DFT results

Within VASP (HSE06 single points, Freysoldt), threefold-coordinated oxygen vacancy in HfO2 at Δμ(O) = −1 eV is found to have a depth of the first electron of 2.10 eV, a relaxation energy of the first electron of 1.30 eV, a correlation energy U of 0.516 eV and a binding energy of 0.000 eV.